Calculated properties

HfF$_{4}$ surface with ($\bar{1}$11) orientation, reaction Hf* + F* + SiH4(g) → HfH* + SiH3F(g) at a top Hf atom (originally bonded to 6 F), 1.78 nm² cell by ωB97M-V//r2SCAN+rVV10 (remark: not checked against measurements) -> reaction energy of the ligand's uptake 0.93 eV
bare Rh(111) substrate, ordered monolayer of the alkyne C14H26 (R-C≡CH → RCC* + ½ H2, R = dodecyl), 4.02 molecules per nm², 1 per cell by r2SCAN+rVV10 on rev-vdW-DF2 geometries (remark: this kind of calculation missed its lab check; such changes were mostly too negative) -> work function shift ΔΦ on coating -1.45 eV
m-HfO$_{2}$, H–S complex (H$_{i}$–S$_{O}$), on the O site with 3 Hf neighbours at a mean 2.08 Å, net spin 1 μB at charge +2 and 0 μB at charge +1 by DFT (r2SCAN) (remark: it has rearranged away from the named sites; one charge is never the lowest (negative U); such barriers missed their lab check, and real ones can be far lower) -> Marcus-theory energy barrier to electron capture, initial charge +2 1.83 eV
clean Ge(001)-2×1, reaction GeH3SiH3(g) → GeH3* + SiH3* (dissociative adsorption; the two halves go to facing atoms of two dimer rows) at whichever two nearby dimer atoms give the lowest path (bare Ge and bare Ge), 2.56 nm² cell by HSE06-D3(BJ)//r2SCAN+rVV10 (remark: r2SCAN+rVV10 missed its lab check on barriers) -> barrier height referenced to the adsorbed state 0.54 eV, ΔE‡ measured from the infinitely separated reactants -0.24 eV, activation energy of the reverse reaction 1.43 eV, energetic span δE, max(E$_{j}$ − E$_{i}$) with state j after state i 0.54 eV
amorphous oxide of In and Zn in the atomic ratio 1:1, O atom (bonded to 2 In and 2 Zn; 2.61 Å from the defect) at an O vacancy holding two H (charge 0; as two H on metals; the missing O was bonded to 3 In and 1 Zn; nearest metals Zn at 1.9 Å, In at 2.1 Å, In at 2.2 Å, In at 2.8 Å and In at 3.0 Å) by LAK on r2SCAN geometries (remark: such values missed their lab check; a learned potential made the glass) -> ¹⁷O quadrupole coupling constant (C_Q) 2.11 MHz
the aqueous cleavage of the Sn-O bond of Sn(OH)-OSnOH (a cluster model of SnO) by HF with H3O⁺, 3 further explicit waters, etchant at 1 mol/L, its parts already together, a path on which the metal first binds the new group by r2SCAN-D4/SMD//B3LYP-D4 (remark: this method missed its lab check; no saddle was found, so a constrained structure stands in for it; includes the metal's uptake of water; the metal may hold too few waters; forms with a further bridge, which can be much lower, were left out) -> ΔG(isolated reactants → transition state 2) for cleavage of the Sn–O bond at 25 °C -122.7 kJ/mol
α-cristobalite SiO$_{2}$(101) with 4.9 Q3 silanols per nm², etch step (*O)2SiF2 + HCl(g) + H2O(g) → (*O)SiClF2 + *OH + H2O(g) (HCl breaking the Si-O back bond, with H2O as the proton's relay; once the site has reacted with 1 HF), 1.63 nm² cell by r2SCAN+rVV10 (remark: not checked against measurements; a proton is already shared or passed in the adsorbed state) -> E$_{coads}$ of both molecules before reaction (negative if bound) -1.03 eV
(CH3)2NNH2 adsorbed on Ru(0001) precovered with 9.8 NH per nm², 1.02 nm² cell by r2SCAN+rVV10//rev-vdW-DF2 (remark: the same calculation in rev-vdW-DF2 missed its lab check on clean surfaces) -> adsorption energy, with more negative values meaning stronger binding -0.74 eV
gaseous Mg(SH)2, name: bis(sulfanyl)magnesium by G0W0@ωB97X-D3(BJ)//ωB97X-D3(BJ) -> binding energy of occupied level 1, counted from the highest, with levels of like energy grouped 9.8 eV
Si$_{0.5}$Ge$_{0.5}$(100)-(2×1):H (one H per dimer atom), etch step (*Ge)(*Si)GeH2 + H(g) → (*Si)GeH3 + *Ge• (H• breaking the Ge-Ge back bond; once the site has reacted with 1 H2), at a site with one Ge that starts bonded to H at 1.53, H at 1.54, Si at 2.39 and Ge at 2.43 Å, whose 2.43 Å bond breaks, 1.22 nm² cell by RPBE//r2SCAN+rVV10 (remark: not checked against measurements; one random arrangement of the alloy) -> energy of the product state with respect to the non-interacting reactants -0.94 eV
Sb substituting for the Si atom at a dangling-bond site (three Si back bonds) near the HfO$_{2}$/Si(001) interface, 0.6 Å into the Si from interface 1, the upper (001) face of Si against HfO2 by DFT (r2SCAN) (remark: one site in one model; shallow levels aren't counted) -> thermodynamically stable charge state across the entire band gap of Si 0.00 e
amorphous In-Ga oxide (In:Ga = 1:5), H atom (neighbours Ga at 1.59 Å (which has 3 O), Ga at 2.02 Å (4 O); nearest O at 2.35 and 2.50 Å) at an O vacancy holding two H (charge +2; as one H on metal and a hydroxyl; the missing O was bonded to 3 Ga; nearest metals Ga at 1.8 Å, Ga at 2.1 Å, Ga at 2.1 Å, Ga at 3.1 Å and Ga at 3.6 Å) by DFT (r2SCAN) (remark: such values missed their lab check, which had only other elements; a learned potential made the glass) -> electric quadrupole coupling constant C_Q of the ²H nucleus 0.074 MHz, quadrupole asymmetry parameter η 0.33
Mn at the coincidence interface of Ru(0001) with O-terminated α-quartz SiO2(0001), one solute atom per 0.82 nm², matched at 13:4 surface cells, rotated by 13.9°, SiO2 strained by -0.9% and -0.9% by RPBE (remark: the same calculation in r2SCAN missed its lab check; an idealized interface, with no sites tried inside the SiO2; the fracture surfaces are metastable; the bare oxygen-rich face may have a lower form) -> change in Griffith work of interfacial separation per solute atom (Rice-Wang, negative if embrittling), solute on the ruthenium fracture surface 0.66 eV
β-Si3N4(0001) with 6.0 OH and 6.0 NH per nm², band of the O-H stretch of hydrogen-bonded OH bonded to Si (2 modes per cell) at the reacting site before the step O-H* + SiMe3(NMe2) → O-SiMe3* + HNMe2, 1.5 nm² cell by DFT (PBEsol) (remark: not checked against measurements) -> IR intensity per cell from the dynamic dipole normal to the surface 33 km/mol
reaction Ti(N(CH3)2)3(Cp)* → Ti(CH3NCH2)(N(CH3)2)2(Cp)* + H* on Si-terminated C54-TiSi2(111) precovered with 8.8 Si per nm², 1.82 nm² cell by RPBE//rev-vdW-DF2 (remark: the barrier may be too high, as the path starts above the reactants' lowest state; the search may have missed a lower arrangement of the layer) -> apparent activation barrier, referenced to the gas-phase reactant 1.23 eV, ΔE$_{a}$,app (covered − clean), with gas-phase reference states -0.55 eV
amorphous oxide of In and Ga in the atomic ratio 1:2, O atom (bonded to 3 Ga at 1.85 to 1.94 Å), defect-free, quenched sample 3 by r2SCAN with semicore states (remark: such values missed their lab check; a learned potential made the glass) -> ¹⁷O quadrupole coupling constant (C_Q) 6.61 MHz